{"formula": "Al₂Np", "sg": "Fd-3m, no. 227", "case": "V(Np)⁰, 24 atoms per supercell", "xc": "TASK", "remark": "doubtful: the cells may be in different spin or electronic states, so their differences needn't come from the stated change", "density of electronic states g(E) within roughly 0.4 eV on either side of the Fermi level [states/eV per atom]": 0.890, "spin polarisation of the electronic states near the Fermi level [%]": 59.76, "cell spin magnetic moment [Bohr magnetons]": 31.76, "maximum atom-resolved spin moment [Bohr magnetons]": 4.190}
{"formula": "CuTeY₂", "sg": "P2₁/m, no. 11", "case": "Cd(Cu), 1 of 8 replaced", "xc": "BLYP", "density of electronic states g(E) within roughly 0.4 eV on either side of the Fermi level [states/eV per atom]": 0.782}
{"formula": "AsSc₃Te₃", "sg": "P2₁/m, no. 11", "case": "V(As)⁰, 28 atoms per supercell", "xc": "optB86b-vdW", "density of electronic states g(E) within roughly 0.4 eV on either side of the Fermi level [states/eV per atom]": 0.328}
{"formula": "Al₆Mn", "sg": "Cmcm, no. 63", "case": "Re(Mn), 1 of 4 replaced", "xc": "BEEF-vdW", "density of electronic states g(E) within roughly 0.4 eV on either side of the Fermi level [states/eV per atom]": 0.327}
{"formula": "PtS₄Se₃Y₈", "sg": "R-3m, no. 166", "xc": "DFT (LDA)", "density of electronic states g(E) within roughly 0.4 eV on either side of the Fermi level [states/eV per atom]": 0.476}
{"formula": "Sb₃Sc₁₀Sn₃", "sg": "P-62m, no. 189", "case": "V(Sb)⁰, 32 atoms per supercell", "xc": "rev-vdW-DF2", "density of electronic states g(E) within roughly 0.4 eV on either side of the Fermi level [states/eV per atom]": 0.984}
{"formula": "Co₈NbTa₂Ti", "sg": "Pmm2, no. 25", "case": "Ti(Ta)⁰ (next to 12 Co, 2 Ta and 2 Ti), 24 atoms per supercell", "xc": "DFT-r2SCAN", "remark": "doubtful", "density of electronic states g(E) within roughly 0.4 eV on either side of the Fermi level [states/eV per atom]": 1.077, "spin polarisation of the electronic states near the Fermi level [%]": -4.07, "cell spin magnetic moment [Bohr magnetons]": 22.1, "maximum atom-resolved spin moment [Bohr magnetons]": 1.578}
{"formula": "full-Heusler Co₂FeSi", "case": "Mg(Si), 1 of 8 replaced", "xc": "BEEF-vdW", "density of electronic states g(E) within roughly 0.4 eV on either side of the Fermi level [states/eV per atom]": 0.847, "cell spin magnetic moment [Bohr magnetons]": 44.08, "maximum atom-resolved spin moment [Bohr magnetons]": 2.845}